Calculated properties

crystal  case  theory  remark  TS energy vs. gas-phase reactant [eV]
the reaction N2H4* → NH2NH* + H* on Mo(110) precovered with 4.5 N(CH3)2 per nm²  1.12 nm² cell  RPBE//rev-vdW-DF2  the layer rearranges into a higher form than its reference, and a lower one may exist; any barrier to entering the layer is left out  1.10
surface reaction H2O(ads) → OH(ads) + H(ads) on Cp-covered Ru(0001) (1.9 Cp nm⁻²)  1.59 nm² cell  RPBE//rev-vdW-DF2  any barrier to entering the layer is left out  0.74